Calculated properties

crystal, case, functional, remark, Si-29 contact hyperfine constant [MHz], axial spin-dipolar term b of the ²⁹Si A-tensor (A∥ = a_iso + 2b) [MHz]
c-Si, "Cd_{Si} defect, charge -1, spin 1/2, about Cs symmetry, nucleus: Si with 4 Si at 2.36 Å, 5.84 Å from the atom with the most spin, mean of 2 alike", HSE06, sensitive to the k-mesh; the isotropic part lacks core polarization, -7.82, -1.92